Calculated properties

RPBE gives an isolated Y adatom on Ru(0001) (remark: the same calculation in r2SCAN+rVV10 missed its lab check on barriers) a lowest hopping diffusion barrier of 0.179 eV.
binary-encounter-Bethe (BEB) theory on G0W0 levels//ωB97X-D3(BJ) gives gaseous Sn(OAc)2 (name: bis(acetato)tin) (remark: this method missed its lab check) a peak electron-impact total ionization cross section (TICS) of 19.4 Å².
r²SCAN+rVV10 gives the band of the Hf-O stretch of OH bonded to two Hf (mixed with the Hf-Cl stretch of Cl bonded to Hf; the lower in wavenumber of 2 such; one mode per cell) at the reacting site after the step O-HfCl3* + H2O → O-HfCl2(OH)* + HCl (earlier: HfCl4 binds at O-H and loses Cl as HCl) on a-HfO2 terminated by OH at an areal density of 6.7 nm⁻² (1.2 nm² supercell) (remark: one small patch, and a learned potential made the glass; the product may have lower forms) a mean bond length ⟨r⟩ of the stretching bonds of 2.241 Å and a Cartesian interatomic force constant along the bond of 2.9 eV/Å².
r²SCAN ΔSCF predicts that an O atom (of a hydroxyl; neighbours Ga at 1.92 Å (which has 5 O), In at 2.08 Å (5 O); H at 0.980 Å; 0.98 Å from the defect) at interstitial H (charge +1; as a hydroxyl; nearest metals Zn at 2.3 Å, Ga at 2.5 Å, In at 2.6 Å, In at 3.4 Å and In at 3.4 Å) in amorphous In-Ga-Zn oxide (In:Ga:Zn = 4:1:1) (remark: a learned potential made the glass; includes a lasting rearrangement of the glass; without the cell's charged background, about 0.2 eV higher per unit of positive charge) has an O 1s core-level binding energy shift relative to the O average in the defect-free film of 1.61 eV.
harmonic transition-state theory on r²SCAN+rVV10//rev-vdW-DF2 gives the bond-breaking step IrF6* → IrF5* + F* on boron-precovered iridium (111), 21.3 B nm⁻² (1.03 nm² surface supercell) (remark: the same calculation in rev-vdW-DF2 missed its lab check on clean surfaces' barriers; the surface itself rearranges; the search may have missed a lower arrangement of the layer; may be too fast, as any rise to the separated fragments isn't counted) a log10 of the fraction of gas-phase collisions with the surface that lead to reaction at 300 °C of 0.0.
ωB97M-V//r²SCAN+rVV10 predicts that Ti(NMe2)4 adsorbed on fluorinated β-Ga2O3(010), with 2.9 terminal F and 8.7 bridging F per nm² (coverage 0.73 per nm², intact) (remark: not checked against measurements; the surface is metastable, as it has a lower form) has an electronic adsorption energy ΔE_ads, exothermic negative of -3.69 eV.
r²SCAN+rVV10//rev-vdW-DF2 predicts that Zr(C2H5)Cl3* → Zr(C2H4)Cl3* + H* on the Al-terminated D0₂₃ ZrAl3(110) surface (remark: the same calculation in rev-vdW-DF2 missed its lab check; the barrier may be too low, as DFT didn't follow the whole path) has a forward barrier Ea,fwd, referenced to the adsorbed reactant of 0.68 eV.
HSE06 predicts that an oxygen vacancy with F added, close to the interface between SiO2 and Si(001) (model 2) (0.8 Å from interface 1 on the Si side) (remark: one site in one model; not checked against measurements) has an E_bind (EF at Si VBM, relative to interstitial F at 7.2 Å depth in Si, positive = bound) of 1.42 eV, an E_bind w.r.t. interstitial F lying 7.2 Å into the Si (mid-gap Fermi energy in Si, positive for exothermic binding) of 1.42 eV and a binding energy with respect to the fluorine interstitial 7.2 Å deep in the silicon (positive when bound) for a Fermi level at the silicon conduction band edge of 1.46 eV.
r²SCAN+rVV10//rev-vdW-DF2 gives SiH3/Si-terminated NbSi2(10-12) with an Br precoverage of 6.5 nm⁻² (1.53 nm² surface supercell) (remark: the same calculation in rev-vdW-DF2 missed its lab check on clean surfaces; the surface itself rearranges) an E_f (vs. SiH4(g), H2(g)) of -0.20 eV and a ΔΔE_ads vs. clean surface (positive = weaker binding) of 0.78 eV.
ωB97M-V/SMD//B3LYP-D4 gives the intermediate in the aqueous oxidation of the Ge-Si bond of GeH(OH)2-SiH3 (a cluster model of SiGe) by H2O2 with NH3 (3 further explicit waters, etchant at 1 mol/L, its parts already together, multistep oxidation; at this point: with the bond whole) a bond order (Wiberg) of the Ge–Si linkage to the departing fragment of 0.88, an IAO charge on the central Ge atom of 0.92 e and a q_IAO(leaving Si) of 0.57 e.
rev-vdW-DF2 gives the band of the N-C stretch of CH2 bonded to C and N (mixed with the C-C stretch of CH3 bonded to C; rock of CH3 bonded to C; the lower in wavenumber of 2 such; one mode per cell) at the reacting site after the step N-H* + Hf(NEtMe)4 → N-Hf(NEtMe)3* + HNEtMe on β-Si3N4(0001) surface terminated with 6.0 NH2 and 6.0 NH per nm² (1.5 nm² supercell) (remark: the product may have lower forms) a mean bond length ⟨r⟩ of the stretching bonds of 1.457 Å.
r²SCAN+rVV10 predicts that an adsorbed rhenium cluster of 4 atoms on clean ZrN(100) (lowest-energy isomer identified, without surface reaction) (remark: this method missed its lab check) has a −E_form per atom of the adsorbed cluster, relative to isolated adatoms (positive = stable) of 1.50 eV, an energy per metal atom referenced to the bulk phase of the metal of 2.25 eV, a binding energy per atom relative to free atoms (positive = bound) of 5.71 eV and a reaction energy for dissociation into adsorbed fragments of 2 and 2 atoms of 2.90 eV.
r²SCAN+rVV10 on rescaled r²SCAN geometries gives boron in an interstitial position in hexagonal Ti5Si3 in P6_3/mcm (preferred site, B with 6 Ti nearest neighbors, B2H6 as B source and H2 as by-product) (remark: not checked against measurements) an E_sol (no ZPE) of -1.08 eV and an energy of solution corrected for zero-point vibrations using r2SCAN frequencies of -1.42 eV.
r²SCAN on r²SCAN+rVV10 geometries gives one H2 molecule in amorphous SnO2 (at one cell's lowest site, centred 1.55 Å from the nearest atom of the undisturbed glass, closest contact H to O 2.14 Å) (remark: not checked against measurements; a learned potential made the glass; bonds of the glass change; for the intact gas, which may also react with the glass) an E(host + dissolved gas) − E(host) − E(free gas) of 0.33 eV.
HSE06 on r²SCAN geometries predicts that the nearest metal to an H on metal at interstitial H (charge -1) in amorphous In-Ga-Zn oxide (In:Ga:Zn = 2:1:2) (remark: such values missed their lab check; a learned potential made the glass; some sites include a lasting rearrangement of the glass; most sites probably have a lower form) has a ⁶⁷Zn nuclear quadrupole coupling constant C_Q (mean absolute value, 16 sites with Zn in that position) of 20.2 MHz, a 16-site minimum of the magnitude of C_Q = eQV_zz/h for Zn-67 where the atom in question is Zn of 5.5 MHz, a largest absolute ⁶⁷Zn NQCC (C_Q) of 16 sites with Zn in that position of 39.5 MHz, a site-to-site variation in the absolute ⁶⁷Zn quadrupole coupling constant C_Q (1σ, 16 zinc sites) of 8.7 MHz, a ⟨abs(C_Q)⟩ of ⁶⁷Zn over 12 sites bonded to 3 O and 1 H of 18.7 MHz and a ⟨abs(C_Q)⟩ of ⁶⁷Zn over 4 sites bonded to 4 O and 1 H of 24.5 MHz.
RPBE gives diffusion of the N self-interstitial along the Σ9 (221)[1-10] symmetric tilt grain boundary in rock-salt TiN (remark: not checked against measurements) an energy of the defect at the boundary minus that of the same defect in bulk TiN of -4.77 eV.
PBEsol gives rock-salt MgO with 2 Zn for Mg in 16 formula units (one quasi-random cell, stress-free, space group Fmmm, pseudocubic axes a ≤ b ≤ c, single domain at 0 K and fixed strain) (remark: not checked against measurements; r2SCAN+rVV10 misses the rise in permittivity seen in real (Be,Mg)O films) a c-axis large-signal dielectric constant κ for a ±1 MV/cm field swing of 11.4, an electric-field-induced polarisation in the c direction at 1 MV/cm of 0.92 μC/cm2 and a stored energy density ∫E dP from 0 to 1 MV/cm along c of 0.46 J/cm³.
HSE06 predicts that F_Se in free-standing monolayer 2H-WSe2 under 4% biaxial tensile strain (remark: not checked against measurements) has a formation enthalpy of the neutral defect with respect to F2(g) and Se(s) of 0.01 eV.
r2SCAN gives a freestanding 0.47 nm thick membrane with (112) surface orientation, made of tetragonal Al3Hf in I4/mmm (Al3Ti-type (D0₂₂), slab of 2 atomic layers) a relaxed interlayer spacing d_1,2 (layers numbered from the top) of 2.295 Å.
r²SCAN+rVV10 predicts that a freestanding rutile-type TiO2 (P42/mnm) nanosheet with (110) faces and a thickness of 6 cation layers (2×1 cell, bare faces, 1 magnesium in place of titanium and 1 oxygen vacancy per 38 Å² cell, dopants in the first cation layer from the surface) (remark: not checked against measurements; the k-mesh can miss a band edge) has an ionization energy of the surface near the dopants of 6.94 eV, an ionization potential on the side away from the dopants of 7.52 eV, an EEA at the dopant-side face of 4.74 eV, a surface electron affinity on the side of the slab furthest from the dopant atoms of 5.32 eV and a calculated electronic band gap (counting any surface states) of 2.20 eV.
rev-vdW-DF2 gives a 3-atom manganese cluster adsorbed on the hydrogen-passivated 4H-SiC(0001) surface (one H per outermost Si) (lowest energy found, reactions with the surface allowed) (remark: the same calculation in r2SCAN+rVV10 missed its lab check; it reacts with the surface, and a lower structure may well be missing) a −E_form per atom of the adsorbed cluster, relative to isolated adatoms (positive = stable) of 1.13 eV and a binding energy per atom relative to free atoms (positive = bound) of 1.88 eV.
rev-vdW-DF2//r²SCAN+rVV10 gives a neutral Mg atom on Al's site in pristine AlN(11-20) (1.07 nm² surface cell) (remark: r2SCAN+rVV10 missed its lab check) an E_seg,5→surf (negative if favorable) of -1.04 eV, a segregation energy from the fifth atomic layer to the second atomic layer (negative if favourable) of -0.08 eV and a segregation energy from the fifth atomic layer to the fourth atomic layer (negative if favourable) of 0.00 eV.
r²SCAN with semicore states predicts that an O atom (bonded to 3 In and 1 Ga at 1.93 to 2.25 Å) in a-In-Ga-O (cation ratio In:Ga = 2:1) (no defects, quench #4) (remark: such values missed their lab check; a learned potential made the glass) has a nuclear quadrupole coupling constant C_Q of ¹⁷O of 2.33 MHz.
HSE06//r²SCAN+rVV10 predicts that the reaction O(surface) + Br2(g) → 2 Br(surface) + 1/2 O2(g) on surface obtained from bare a-Al2O3 by exchanging 2.7 O per nm² for 2 Br apiece (surface unit cell of 1.11 nm²) (remark: not checked against measurements; a rebuilt layer, which a real surface needn't reach; one patch of a glass that a learned potential made) has a coverage-averaged reaction energy, 0 → this coverage of 0.33 eV.